Computed values

Crystal	Case	Method	Remark	Result
a-HfO2 with a surface OH coverage of 6.7 per nm²	reaction Hf(NMe2)4 → HfC8H24N4(H)* (in which the surface's O-H bond parts, with what it took from the surface in brackets; Hf(NMe2)4 = tetrakis(dimethylamido)hafnium) at a full inhibitor layer of benzotriazole (bound by benzotriazole + OH* → C6H4N3* + H2O; 4.2 per nm²), 1.19 nm² cell, gas at 10 Pa	transition-state theory on rev-vdW-DF2//r2SCAN+rVV10	not checked against measurements; a product has no bond to the surface, and might desorb; includes a rearrangement of the surface; one patch of a glass that a learned potential made; other bonds change too; the inhibitors move aside, over an unknown barrier; with estimated vibrations	log10 of the net turnover frequency in s⁻¹ at 150 °C, neglecting competing reactions -27.9; log10 of the net turnover frequency in s⁻¹ at 250 °C, neglecting competing reactions -23.6; log10 of the net turnover frequency in s⁻¹ at 350 °C, neglecting competing reactions -20.7
clean Ru(0001)	bis(1-dimethylamino-2-propoxo)nickel adsorbed, 1.57 nm² cell, gas at 10 Pa	transition-state theory on optB88-vdW//r2SCAN+rVV10	not checked against measurements; the adsorbed molecule has a nearly broken bond	log10 θeq of the intact molecule at 250 °C, neglecting reactions 0.0
a-SiO2 with a surface OH coverage of 4.1 per nm²	dicarbonyl(methylcyclopentadienyl)(nitrosyl)molybdenum adsorbed on a full inhibitor layer of (dimethylamino)trimethylsilane (bound by SiMe3(NMe2) + H* → SiC3H9* + C2H7N; 2.8 per nm²), 1.45 nm² cell	optB88-vdW//r2SCAN+rVV10	not checked against measurements; one patch of a glass that a learned potential made; the slab has a lower form	adsorption energy of the intact molecule, negative when bound -0.77 eV
TiN (100), bare	reaction [C2H6N]* + Mo(cht)(CO)3 → [C2H6N]Mo(cht)(CO)2* + CO (Mo(cht)(CO)3 = tricarbonyl(cycloheptatriene)molybdenum) at a full inhibitor layer of bis(dimethylamino)dimethylsilane (bound by SiMe2(NMe2)2 → SiC4H12N* + C2H6N*; 1.1 per nm²), less one molecule per cell,, 1.78 nm² cell, gas at 10 Pa	transition-state theory on r2SCAN+rVV10	not checked against measurements; a spectator ligand has slipped on or left its metal; an unconfirmed saddle; other bonds change too; with estimated vibrations	log10 of the net turnover frequency in s⁻¹ at 150 °C, neglecting competing reactions -22.5; log10 of the net turnover frequency in s⁻¹ at 250 °C, neglecting competing reactions -15.7; log10 of the net turnover frequency in s⁻¹ at 350 °C, neglecting competing reactions -11.1
bare W(110)	reaction [C7H5O2]* + HfCl4 → Cl* + [C7H5O2]HfCl3* at a full inhibitor layer of benzoic acid (bound by PhCOOH → C7H5O2* + ½ H2; 2.0 per nm²), 1.48 nm² cell	r2SCAN+rVV10	not checked against measurements; a higher saddle may lie on the way; from a constrained structure, not a true saddle; the constraint may raise the top	transition-state energy relative to the separated reactants -0.28 eV; transition-state energy relative to the adsorbed state 0.55 eV
clean Cu(111)	reaction C4H7O2* → C3H7* + CO2 at a full inhibitor layer of butanoic acid (bound by nPrCOOH → C4H7O2* + ½ H2; 6.1 per nm²), 1.48 nm² cell	optB88-vdW//r2SCAN+rVV10	r2SCAN+rVV10 missed its lab check on layers' densities and losses	activation energy barrier 2.82 eV; reaction energy to the separated products 2.08 eV